DFT results

A neutral vacancy on the Mg sublattice (V_Mg) in CsCl-type ScMg (supercell of 32 atoms, under magnesium-rich conditions) was studied in r²SCAN+D3(BJ)-ATM, where its E_f equals 1.98 eV. A neutral O vacancy (site 1 of 6) in InGa3O6 (Cm) (30-atom cell, from the pure elements) was studied in PBE, where its E_f equals 4.02 eV. A neutral vacancy on the Ni sublattice (V_Ni) in NiPdGeSi (P2_1/m) (32-atom cell, μi = μi(pure element)) was studied in PBEsol, where its E_f equals 1.44 eV. A neutral native Zn interstitial (Zn_i) in HfZn4SiO8 (I-4) (28-atom cell, μi = μi(pure element)) was studied in PBEsol, where its E_f equals 2.74 eV.